DFT results

* Fr$_2$SrP$_2$O$_7$ [C2/c, monoclinic]: DFT-r2SCAN avg. Bader vol. (Fr) 36.6 Å3, avg. Bader vol. (Sr) 17.6 Å3, avg. Bader vol. (P) 2.9 Å3, avg. Bader vol. (O) 16.9 Å3
* LaMgPH$_2$ [P4mm, tetragonal]: DFT-r2SCAN splitting of the top two valence bands 0.00 eV
* SrCa$_2$Sc$_6$O$_{12}$ (strontium calcium scandium oxide) [P$\bar{3}$, trigonal]: DFT-r2SCAN first-neighbor distance r(Sc–O) 2.09 angstrom, first-neighbor distance r(Ca–O) 2.36 angstrom, first-neighbor distance r(Sr–O) 2.64 angstrom
* AuTeI [P2$_1$/c, monoclinic]: r2SCAN+rVV10 K$_0$ 20 GPa
* intermetallic Fe$_4$PtAl$_5$ [P4/mmm, tetragonal]: DFT-r2SCAN DOS at E$_F$ with SOC 0.46 per eV per atom, atomisation energy per atom including spin-orbit effects 4.51 eV/atom
* Li$_2$TaO$_3$ (lithium tantalum oxide) [Immm, orthorhombic]: DFT-r2SCAN Ta 5d partial density of states at the Fermi level per eV per Ta atom 0.87, O 2p partial density of states at the Fermi level per eV per O atom 0.070
* K$_2$SnI$_2$Cl$_2$ [C2/m, monoclinic]: r2SCAN+rVV10 magnitude of the Cl quadrupole coupling constant 11.8 MHz, position of the highest-frequency peak in the chlorine NQR spectrum 5.93 MHz
* intermetallic Ni$_2$RuRh$_5$ [I4/mmm, tetragonal]: DFT-r2SCAN interband imaginary permittivity ε″ at 3 eV 17, interband imaginary permittivity ε″ at 5 eV 4.6
* Ta$_3$CP [Cmcm, orthorhombic]: DFT-r2SCAN D(E$_F$) 0.48 per eV per atom
* C7H19IN2 [P21]: r2SCAN+rVV10 shifted to the HSE06 gap refractive index (589 nm, 22° from c) 1.66, RI at 589 nm (vibration direction 14° from a) 1.67, refractive index n along [010] at λ = 589 nm 1.68
* Ca2Rh3PtSn4 [P-4m2]: DFT-r2SCAN DOS at E$_F$ with SOC 0.61 per eV per atom
* intermetallic Sc$_2$RuGa$_8$ [P4/mmm, tetragonal]: DFT-r2SCAN 450 nm reflectance 60 %, 550 nm reflectance 61 %, 633 nm reflectance 60 %, 650 nm reflectance 59 %